Calculated properties

vacancy-ordered double perovskite Rb$_2$PdBr$_6$ | HSE06@PBE | computed band gap 1.4 eV